Calculated properties

According to DFT (r2SCAN), an In atom (bonded to 5 O; 3.57 Å from the defect) at an O vacancy (charge +2; the missing O was bonded to 1 In and 3 Zn; nearest metals Zn at 2.0 Å, In at 2.3 Å, Zn at 2.4 Å, Zn at 2.5 Å and In at 3.6 Å) in amorphous indium gallium zinc oxide with an atomic ratio of In:Ga:Zn = 5:1:6 (remark: not checked against measurements; a learned potential made the glass; without the cell's charged background, about 0.2 eV higher per unit of positive charge; with the core hole its sign may differ) has an In 1s BE shift (initial state only) vs. mean In BE of the defect-free film of 0.23 eV and an initial-state contribution to the In 1s binding energy shift, referenced to the same atom with no defect present of 0.24 eV.
At the DFT (r2SCAN) level, an In atom (bonded to 5 O; 3.27 Å from the defect) at interstitial H (charge -1; as H on metal; nearest metals Zn at 1.5 Å, In at 2.0 Å, In at 3.3 Å, Zn at 3.6 Å and In at 3.7 Å) in amorphous In-Ga-Zn oxide (In:Ga:Zn = 1:1:2) (remark: not checked against measurements; a learned potential made the glass; usually not the lowest form at this charge; includes a lasting rearrangement of the glass; without the cell's charged background, about 0.2 eV higher per unit of positive charge; with the core hole its sign may differ) shows an In 1s BE shift (initial state only) vs. mean In BE of the defect-free film of -0.12 eV and an initial-state contribution to the In 1s binding energy shift, referenced to the same atom with no defect present of -0.04 eV.
At the DFT (r2SCAN) level, an In atom (bonded to 5 O; 3.98 Å from the defect) at interstitial H (charge -1; as H on metal; nearest metals Zn at 1.8 Å, In at 1.9 Å, Zn at 2.5 Å, In at 2.7 Å and Ga at 3.3 Å) in amorphous indium gallium zinc oxide with an atomic ratio of In:Ga:Zn = 3:1:2 (remark: not checked against measurements; a learned potential made the glass; usually not the lowest form at this charge; includes a lasting rearrangement of the glass; without the cell's charged background, about 0.2 eV higher per unit of positive charge; with the core hole its sign may differ) shows an In 1s BE shift (initial state only) vs. mean In BE of the defect-free film of 0.28 eV and an initial-state contribution to the In 1s binding energy shift, referenced to the same atom with no defect present of -0.05 eV.
At the DFT (r2SCAN) level, an In atom (bonded to 6 O; 3.96 Å from the defect) at an O vacancy holding one H (charge -1; as H on metal; the missing O was bonded to 1 In and 3 Ga; nearest metals In at 2.0 Å, Ga at 2.1 Å, Ga at 2.2 Å, Ga at 2.4 Å and Ga at 3.2 Å) in amorphous indium-gallium oxide (1:2 In:Ga) (remark: not checked against measurements; a learned potential made the glass; metals trap two of the electrons, and in HSE06 such forms are almost never as stable as charge +1; without the cell's charged background, about 0.2 eV higher per unit of positive charge; with the core hole its sign may differ) shows an In 1s BE shift (initial state only) vs. mean In BE of the defect-free film of 0.04 eV and an initial-state contribution to the In 1s binding energy shift, referenced to the same atom with no defect present of 0.10 eV.
According to DFT (r2SCAN), an In atom (bonded to 5 O; 3.29 Å from the defect) at an O vacancy (charge +2; the missing O was bonded to 1 In, 2 Ga and 1 Zn; nearest metals Ga at 2.2 Å, Ga at 2.2 Å, In at 2.3 Å, Zn at 2.7 Å and In at 3.3 Å) in a-InGaZnO4 (remark: not checked against measurements; a learned potential made the glass; without the cell's charged background, about 0.2 eV higher per unit of positive charge; with the core hole its sign may differ) has an In 1s BE shift (initial state only) vs. mean In BE of the defect-free film of 0.32 eV and an initial-state contribution to the In 1s binding energy shift, referenced to the same atom with no defect present of 0.12 eV.
According to DFT (r2SCAN), an In atom (bonded to 5 O; 3.62 Å from the defect) at an O vacancy holding one H (charge -1; as H on metal; the missing O was bonded to 3 In; nearest metals Ga at 1.6 Å, In at 2.1 Å, In at 2.1 Å, In at 2.2 Å and In at 3.9 Å) in amorphous indium gallium zinc oxide with an atomic ratio of In:Ga:Zn = 10:1:1 (remark: not checked against measurements; a learned potential made the glass; it may ionize in a larger cell; metals trap two of the electrons, and in HSE06 such forms are almost never as stable as charge +1; without the cell's charged background, about 0.2 eV higher per unit of positive charge; with the core hole its sign may differ) has an In 1s BE shift (initial state only) vs. mean In BE of the defect-free film of -0.07 eV and an initial-state contribution to the In 1s binding energy shift, referenced to the same atom with no defect present of -0.03 eV.
At the DFT (r2SCAN) level, an In atom (bonded to 5 O; 2.11 Å from the defect) at an O vacancy (charge +2; the missing O was bonded to 3 In and 1 Ga; nearest metals In at 2.1 Å, Ga at 2.1 Å, In at 2.4 Å, In at 2.7 Å and Ga at 3.1 Å) in amorphous In-Ga oxide (In:Ga = 2:1) (remark: not checked against measurements; a learned potential made the glass; without the cell's charged background, about 0.2 eV higher per unit of positive charge; with the core hole its sign may differ) shows an In 1s BE shift (initial state only) vs. mean In BE of the defect-free film of 0.66 eV and an initial-state contribution to the In 1s binding energy shift, referenced to the same atom with no defect present of 0.33 eV.
At the DFT (r2SCAN) level, an In atom (bonded to 5 O; to 6 O without the defect; 2.58 Å from the defect) at an O vacancy holding one H (charge +1; as H on metal; the missing O was bonded to 1 In, 1 Ga and 1 Zn; nearest metals Zn at 1.7 Å, Ga at 2.0 Å, In at 2.6 Å, Ga at 3.1 Å and Ga at 3.2 Å) in amorphous indium gallium zinc oxide with an atomic ratio of In:Ga:Zn = 1:3:2 (remark: not checked against measurements; a learned potential made the glass; without the cell's charged background, about 0.2 eV higher per unit of positive charge; with the core hole its sign may differ) shows an In 1s BE shift (initial state only) vs. mean In BE of the defect-free film of 0.38 eV and an initial-state contribution to the In 1s binding energy shift, referenced to the same atom with no defect present of 0.33 eV.
According to DFT (r2SCAN), an In atom (bonded to 6 O; 3.89 Å from the defect) at an O vacancy holding one H (charge -1; as H on metal; the missing O was bonded to 3 In; nearest metals In at 2.1 Å, In at 2.1 Å, In at 2.2 Å, Ga at 3.3 Å and In at 3.3 Å) in amorphous In-Ga-Zn oxide (In:Ga:Zn = 2:1:2) (remark: not checked against measurements; a learned potential made the glass; metals trap two of the electrons, and in HSE06 such forms are almost never as stable as charge +1; without the cell's charged background, about 0.2 eV higher per unit of positive charge; with the core hole its sign may differ) has an In 1s BE shift (initial state only) vs. mean In BE of the defect-free film of -0.32 eV and an initial-state contribution to the In 1s binding energy shift, referenced to the same atom with no defect present of -0.14 eV.
According to DFT (r2SCAN), an In atom (bonded to 5 O; 3.62 Å from the defect) at an O vacancy holding one H (charge +1; as H on metal; the missing O was bonded to 1 In and 2 Ga; nearest metals Ga at 1.8 Å, In at 2.3 Å, Ga at 2.7 Å, In at 3.6 Å and In at 3.6 Å) in amorphous indium gallium zinc oxide with an atomic ratio of In:Ga:Zn = 4:1:1 (remark: not checked against measurements; a learned potential made the glass; without the cell's charged background, about 0.2 eV higher per unit of positive charge; with the core hole its sign may differ) has an In 1s BE shift (initial state only) vs. mean In BE of the defect-free film of 0.14 eV and an initial-state contribution to the In 1s binding energy shift, referenced to the same atom with no defect present of -0.03 eV.
According to DFT (r2SCAN), an In atom (with a share of the trapped electrons; neighbours O at 2.08, 2.13 and 2.18 Å; nearest metal In at 2.98 Å; 1.76 Å from the defect) at an O vacancy (charge 0; the missing O was bonded to 3 In; nearest metals In at 1.8 Å, In at 1.9 Å, In at 2.3 Å, Zn at 3.1 Å and Zn at 3.2 Å) in amorphous indium-zinc oxide (1:5 In:Zn) (remark: not checked against measurements; a learned potential made the glass; with the core hole its sign may differ) has an In 1s BE shift (initial state only) vs. mean In BE of the defect-free film of 0.53 eV and an initial-state contribution to the In 1s binding energy shift, referenced to the same atom with no defect present of 0.41 eV.
According to DFT (r2SCAN), an In atom (bonded to 5 O; 3.75 Å from the defect) at interstitial H (charge -1; as a hydroxyl; nearest metals Zn at 2.3 Å, In at 2.6 Å, Ga at 2.7 Å, In at 2.8 Å and Ga at 2.8 Å) in amorphous indium gallium zinc oxide with an atomic ratio of In:Ga:Zn = 1:1:4 (remark: not checked against measurements; a learned potential made the glass; it may ionize in a larger cell; metals trap two of the electrons, and in HSE06 such forms are almost never as stable as charge +1; without the cell's charged background, about 0.2 eV higher per unit of positive charge; with the core hole its sign may differ) has an In 1s BE shift (initial state only) vs. mean In BE of the defect-free film of 0.06 eV and an initial-state contribution to the In 1s binding energy shift, referenced to the same atom with no defect present of 0.04 eV.
At the DFT (r2SCAN) level, an In atom (bonded to 5 O; 3.29 Å from the defect) at interstitial H (charge -1; as a hydroxyl; nearest metals In at 2.6 Å, Zn at 2.6 Å, In at 2.6 Å, In at 2.6 Å and Zn at 2.7 Å) in amorphous In-Ga-Zn oxide (In:Ga:Zn = 2:1:1) (remark: not checked against measurements; a learned potential made the glass; it may ionize in a larger cell; metals trap two of the electrons, and in HSE06 such forms are almost never as stable as charge +1; without the cell's charged background, about 0.2 eV higher per unit of positive charge; with the core hole its sign may differ) shows an In 1s BE shift (initial state only) vs. mean In BE of the defect-free film of 0.11 eV and an initial-state contribution to the In 1s binding energy shift, referenced to the same atom with no defect present of 0.04 eV.
According to DFT (r2SCAN), an In atom (neighbours O at 2.00, 2.03, 2.08 and 2.19 Å; nearest metal Zn at 2.82 Å; 2.39 Å from the defect) at an O vacancy (charge +2; the missing O was bonded to 4 In; nearest metals In at 2.4 Å, In at 2.4 Å, In at 2.5 Å, In at 2.7 Å and Zn at 3.0 Å) in amorphous In-Zn oxide (In:Zn = 1:2) (remark: not checked against measurements; a learned potential made the glass; the structure isn't a minimum in HSE06; without the cell's charged background, about 0.2 eV higher per unit of positive charge; with the core hole its sign may differ) has an In 1s BE shift (initial state only) vs. mean In BE of the defect-free film of 0.55 eV and an initial-state contribution to the In 1s binding energy shift, referenced to the same atom with no defect present of 0.32 eV.
At the DFT (r2SCAN) level, an In atom (bonded to 6 O; 3.24 Å from the defect) at interstitial H (charge -1; as H on metal; nearest metals In at 1.8 Å, In at 2.5 Å, In at 2.9 Å, In at 3.2 Å and Zn at 3.3 Å) in amorphous In-Ga-Zn oxide (In:Ga:Zn = 2:1:3) (remark: not checked against measurements; a learned potential made the glass; usually not the lowest form at this charge; without the cell's charged background, about 0.2 eV higher per unit of positive charge; with the core hole its sign may differ) shows an In 1s BE shift (initial state only) vs. mean In BE of the defect-free film of 0.05 eV and an initial-state contribution to the In 1s binding energy shift, referenced to the same atom with no defect present of -0.55 eV.
At the DFT (r2SCAN) level, an In atom (bonded to 5 O; to 6 O without the defect; 2.38 Å from the defect) at an O vacancy holding two H (charge +2; as one H on metal and a hydroxyl; the missing O was bonded to 2 In and 2 Ga; nearest metals Ga at 1.8 Å, Ga at 2.2 Å, In at 2.4 Å, In at 2.5 Å and Zn at 3.5 Å) in amorphous indium gallium zinc oxide with an atomic ratio of In:Ga:Zn = 4:2:3 (remark: not checked against measurements; a learned potential made the glass; without the cell's charged background, about 0.2 eV higher per unit of positive charge; with the core hole its sign may differ) shows an In 1s BE shift (initial state only) vs. mean In BE of the defect-free film of 0.43 eV and an initial-state contribution to the In 1s binding energy shift, referenced to the same atom with no defect present of 0.58 eV.